the aqueous equilibrium [Hg(C3H4N2)(H2O)5]²⁺ ⇌ [Hg(C3H4N2)(OH)(H2O)]⁺ + 3 H2O + H⁺, ligand, in any protonation state: imidazole
functional: ωB97M-V/SMD//B3LYP-D4 with no outer waters and a literature proton hydration energy
remark: this method missed its lab check; the method's mean absolute error on like measurements is 4.1 log units
acid dissociation constant (pKa) at 25 °C: -5.3
standard Gibbs free energy of reaction at 25 °C: -30.2 kJ mol⁻¹

the aqueous equilibrium [Ru(C5H7O2)(H2O)4]⁺ ⇌ [Ru(C5H7O2)(OH)(H2O)3] + H⁺, ligand, in any protonation state: acetylacetonate
functional: LC-ωPBE-D3(BJ)/SMD//B3LYP-D4 with no outer waters and a literature proton hydration energy
remark: the same calculation in ωB97M-V/SMD missed its lab check; the method's mean absolute error on like measurements is 4.1 log units; a structure keeps a stray imaginary mode
acid dissociation constant (pKa) at 25 °C: 14.1